Calculated properties

4H-SiC, Sb substituting for C (SbC), 4H phase, 1×10²⁰ cm⁻³ defects on C h sites, charge state +1, without free-carrier scattering, orientationally averaged
functional: r2SCAN + T-matrix and Boltzmann transport
remark: this method missed its lab check on dopants that give free carriers; the defect's scattering is probably a little low
lattice thermal conductivity at room temperature with defect scattering from force-constant changes only: 287 W/m·K